Compound, Space group, System, Theory, Result
HfZrTiCN2, "Amm2, No. 38", -, PET-OMat-S (machine-learned potential), bulk elastic modulus 238 GPa
YSc, P-6m2, "(11-20) surface, 10.3 Å film", PBEsol, surface energy σ 1.18 J/m²
NiAs-type NiTe, P63/mmc, "(11-20) surface, 9.9 Å film", PET-OMat-S (machine-learned potential), surface energy σ 0.50 J/m²
SnSi3Ge4, "P3m1, No. 156", "neutral Vac_Ge center (next to 1 Ge and 3 Sn), 32-atom host supercell", LDA, electronic DOS in a window of about ±0.4 eV centered on the Fermi energy 0.185 states/eV per atom